Formula & Space group & Theory & Result \\
\hline
C₇H₁₄Br₂O₃ & Pmn2₁, no. 31 & r²SCAN+rVV10 shifted to the HSE06 gap & refractive index at 589 nm (along a) 1.70; refractive index at 589 nm (along b) 1.57; refractive index at 589 nm (along c) 1.61 \\
Au5 Fr1 Rb4 & P4/mmm, no. 123 & r²SCAN shifted to the HSE06 gap + spin-orbit coupling & refractive index at 589 nm (across c) 3.22; refractive index at 589 nm (along c) 3.23 \\
F6 Hf1 Pd1 & R3̄, no. 148 & r²SCAN shifted to the HSE06 gap & refractive index at 589 nm (across c) 1.56; refractive index at 589 nm (along c) 1.58 \\
Be1 Na1 S3 V1 & Cmcm, no. 63 & r²SCAN shifted to the HSE06 gap & refractive index at 589 nm (along a) 3.62; refractive index at 589 nm (along b) 2.48; refractive index at 589 nm (along c) 2.53 \\